Simulation summary

Q: What does r2SCAN+rVV10 give for tris(acetylacetonato)rhodium adsorbed on bare copper(111) (simulation cell cross-section 1.48 nm²) (remark: a lower, reacted state exists)?
A: The shortest distance from the molecule's H to the surface's Cu is 2.32 Å and the net Bader charge of the adsorbed molecule is -0.07 e.

Q: What does r2SCAN+rVV10 give for bis(ethylcyclopentadienyl)ruthenium adsorbed on a full inhibitor layer of 3-hexyne (bound by hexyne + H* → C6H11*; 2.8 per nm²), less one molecule per cell, on Cu2O(100) with 5.6 bridging OH/nm² (model of native copper oxide) (simulation cell cross-section 1.43 nm²)?
A: The shortest distance from the molecule's H to the surface's Cu is 2.71 Å, the height of the precursor's Ru above the undisturbed layer's top heavy atom is -0.4 Å and the net Bader charge of the adsorbed molecule is 0.00 e.